{"compound": "half-Heusler SnPdTi", "method": "Boltzmann equation in r2SCAN", "relative coherence contribution to the lattice thermal conductivity at 300 K (BTE, r2SCAN) [%]": 0.49, "ratio of maximum to minimum directional lattice thermal conductivity at 300 K from the Boltzmann transport equation with the r2SCAN functional": 1.00, "κ_lat along the lowest-conductivity axis (T = 300 K, BTE, r²SCAN) [W/(m K)]": 14.55, "mean relative spectral width of the phonon modes at 300 K from Boltzmann transport theory at the r²SCAN level [%]": 0.57, "directionally averaged lattice contribution to the thermal conductivity at 300 K (DFT, r2SCAN) [W/(m K)]": 14.55}
{"compound": "MgSiO3 post-perovskite", "method": "Boltzmann equation in r2SCAN", "relative coherence contribution to the lattice thermal conductivity at 300 K (BTE, r2SCAN) [%]": 4.05, "ratio of maximum to minimum directional lattice thermal conductivity at 300 K from the Boltzmann transport equation with the r2SCAN functional": 2.56, "κ_lat along the lowest-conductivity axis (T = 300 K, BTE, r²SCAN) [W/(m K)]": 9.96, "mean relative spectral width of the phonon modes at 300 K from Boltzmann transport theory at the r²SCAN level [%]": 1.72, "directionally averaged lattice contribution to the thermal conductivity at 300 K (DFT, r2SCAN) [W/(m K)]": 17.1, "experiment": "MgSiO3 (enstatite, Pbca): thermal conductivity 4.34 W/(m K) (293 K)"}
{"compound": "ZnCdTeSe", "space_group": "R3m", "method": "Boltzmann equation in r2SCAN+rVV10", "relative coherence contribution to the lattice thermal conductivity at 300 K (BTE, r2SCAN) [%]": 1.07, "ratio of maximum to minimum directional lattice thermal conductivity at 300 K from the Boltzmann transport equation with the r2SCAN functional": 1.12, "κ_lat along the lowest-conductivity axis (T = 300 K, BTE, r²SCAN) [W/(m K)]": 6.23, "mean relative spectral width of the phonon modes at 300 K from Boltzmann transport theory at the r²SCAN level [%]": 1.88, "direction-averaged lattice contribution to the thermal conductivity at 300 K from Boltzmann transport theory at the r2SCAN level [W/(m K)]": 6.72}
{"compound": "Ge2SeS", "space_group": "Pmc21", "method": "Boltzmann equation in r2SCAN+rVV10", "relative coherence contribution to the lattice thermal conductivity at 300 K (BTE, r2SCAN) [%]": 3.00, "ratio of maximum to minimum directional lattice thermal conductivity at 300 K from the Boltzmann transport equation with the r2SCAN functional": 6.00, "κ_lat along the lowest-conductivity axis (T = 300 K, BTE, r²SCAN) [W/(m K)]": 1.59, "mean relative spectral width of the phonon modes at 300 K from Boltzmann transport theory at the r²SCAN level [%]": 1.20, "direction-averaged lattice contribution to the thermal conductivity at 300 K from Boltzmann transport theory at the r2SCAN level [W/(m K)]": 4.83}